First-principles data

Compound & Space group & System & Method & Remark & Zinc-67 nuclear quadrupole coupling constant (NQCC) [MHz] & Spin density integrated over the atom's Voronoi cell [electrons] \\
\hline
InGaZnO$_{4}$ (indium gallium zinc oxide) & No. 10 & P substituting for O, Ga and Zn ordered in rows, charge 0, spin 1/2, on the O site with 2 Ga and 2 Zn at a mean 2.03 Å, about Cs symmetry, nucleus: Zn with 4 O at 1.92 to 2.04 Å and 1 P at 2.42 Å, 2.42 Å from the atom with the most spin & DD-PBE0 on HSE06 geometries & this charge is never the stable one & -9.08 & 0.080 \\
B4 zinc monoxide & - & N substituting for O, charge 0, spin 1/2, about Cs symmetry, nucleus: Zn with 3 O at 1.95 to 1.99 Å and 1 N at 1.98 Å, 1.98 Å from the atom with the most spin, mean of 2 alike & PBEsol on HSE06 geometries & its structure isn't quite that of the measured centre & 6.43 & 0.041 \\